First-principles data

O-vacancy defect near the interface of an amorphous Al₂O₃ film on amorphous InGaZnO₄, site in the amorphous Al₂O₃ film, 3.1 Å off interface 2, CN = 3 (Al) | HSE06 (remark: one site in one model) | net magnetic moment (spin only) in charge state +2: 0.00 μB | R_min(Al-Al) across the vacancy (charge +2): 3.11 Å